compound; symmetry; functional; wire grid's extinction ratio at 248 nm [dB]; wire grid's transmittance at 248 nm [%]
BaBi3O4TeI; Pmn2_1; Meep, on r²SCAN with the gap of HSE06; 34.6; 44